Computed values

At the rev-vdW-DF2 level, MoOBr2* → MoOBr* + Br* on O-precovered, Si-terminated Mo3Si(110) (11.8 O/nm²) (1.35 nm² cell) (remark: the layer has a lower arrangement that the search missed; the saddle has no imaginary mode on a rigid slab; the surface itself rearranges; the layer rearranges into a higher form than its reference, and a lower one may exist) shows a Mo-Br distance in the transition state (breaking bond) of 3.27 Å, a net Bader charge on the adsorbate in the transition state of -1.46 e and a zero-point correction to the forward barrier of -0.01 eV.